First-principles data

ordered Hg0.25Zn0.75Se [I-42m, No. 121]
functional: DFT (r2SCAN)
mass density: 6.10 g cm⁻³
ΔE vs. competing phases: 10 meV per atom
crystal binding energy relative to isolated atoms: 2.57 eV atom⁻¹